First-principles data

| Crystal | Symmetry | System | Functional | Remark | Result |
|---|---|---|---|---|---|
| rhombohedral titanium tungsten carbide (Ti4W4C5) | R3m, no. 160 | vanadium-for-Ti substitution (3-fold site), 1 in 8 | r2SCAN | - | a-axis lattice constant 6.020 Å; c-axis lattice parameter 14.68 Å; average distance from the dopant site to its 3 nearest neighbors 2.035 Å; lattice volume change on a per-atom basis -0.715 % |
| orthorhombic hafnium zirconium nitride (HfZr2N) | Cmc21, no. 36 | neutral Hf monovacancy (V_Hf), 32-atom cell | PBEsol | - | N(E) within ~0.4 eV of E_F 0.759 states/eV per atom |
| orthorhombic Pd-Au-In-Bi compound Pd10Au2In3Bi | Pmmm, no. 47 | - | PBEsol | doubtful | N(E) within ~0.4 eV of E_F 0.338 states/eV per atom |
| cubic uranium rhenium silicide (U4Re7Si6) | Im-3m, no. 229 | Al-for-Si substitution (Al_Si), 1 in 12 | r2SCAN | - | a-axis lattice constant 8.226 Å; average distance from the dopant site to its 5 nearest neighbors 2.633 Å; lattice volume change on a per-atom basis 0.371 % |
| trigonal palladium nickel platinum germanide (PdNi5PtGe4) | P3m1, no. 156 | - | BEEF-vdW | - | N(E) within ~0.4 eV of E_F 0.540 states/eV per atom |
| NaCl-type GaN | - | Cr-for-Ga substitution (Cr_Ga), 1 in 27 | HSE06 | - | substitutional energy -1.4 eV |
| monoclinic Mo2P3As(010) slab | Cm, no. 8 | 9.4 Å film | HSE06 | - | electron work function 4.2 eV |
| trigonal hafnium platinum oxide (HfPt2O6) | P-31m, no. 162 | - | HSE06 | - | theoretical maximum bandgap in the neighbourhood of the Fermi energy 3.319 eV; theoretical ε(lowest unoccupied) − ε(highest occupied) 3.319 eV |